Simulation summary

* monoclinic Pb5S2Se2Te (C2/m), [010] axis strained uniaxially by -0.75%: HSE maximum first-shell S–neighbour separation r_max 3.108 angstrom, average transverse strain 0.057 %
* orthorhombic CdZn4S2Se3 (Imm2), under biaxial strain of -3% in the (100) plane: PBEsol+D3(BJ) V/N 20.8 Å³/atom
* monoclinic Ca2HfSnPN3 (Pm): r²SCAN mass density 5.940 g/cm³, average nearest-neighbor distance 2.275 angstrom, a-axis lattice constant 6.316 angstrom, cell parameter along the b axis 3.364 angstrom, c-axis length 6.335 angstrom, conventional-cell β 110.7 °
* LiGeBiTe3 (P3m1): GAM ΔH_f -0.24 eV atom⁻¹
* Fe2PtNi3 (P4/mmm), -0.8% biaxial strain in the (001) plane: PET-OMat-S (machine-learned potential) V/N 12.0 Å³/atom
* rhombohedral Ba3ZnO4 (R-3c): MACE-MPA-0 (machine-learned potential) V/N 19.4 Å³/atom
* tetragonal LaY2O4I (P4/mmm): r²SCAN V/N 19.2 Å³/atom
* monoclinic Pb6Se5Te (C2/m), pressure: 2 GPa: HSE calculated smallest valence-to-conduction band gap at the same k-point 0.701 eV
* orthorhombic PdAl (Cmcm), using the AuAl cell parameters: DFT-LDA N(E) within ~0.2 eV of E_F 0.415 states/eV per atom, mean Fermi speed 7.907 10⁵ m/s
* Pb3SnS4 (Pmma): GGA-PBEsol V/N 25.2 Å³/atom
* monoclinic CoPtIr2Si4 (Pm): DFT-LDA (remark: doubtful: it includes the strain energy of another functional's geometry) ΔH_f -0.70 eV atom⁻¹
* trigonal BaIrGeO6 (P312), (0001) in-plane biaxial strain of +2%, no out-of-plane cell relaxation: N12 calculated energy band gap 0.00 eV
* monoclinic Ni2CuAuSe8 (C2/m): r²SCAN N(E) within ~0.4 eV of E_F 0.456 states/eV per atom
* oxammite (C2H10N2O5): r2SCAN+D3(BJ) (remark: doubtful) hole effective mass (harmonic mean over directions) 4.630 mₑ
* orthorhombic ZrSPo (Pnma), [100] axis strained uniaxially by +3%: r2SCAN+D3(BJ) E_strain 6.377 meV/atom, uniaxial tensile stress (negative in compression) 2.349 GPa
* trigonal TiPt2S3Se3 (P3m1), using the ZrPt2S3Se3 cell parameters: v2-sregTM calculated smallest valence-to-conduction band gap at the same k-point 0.405 eV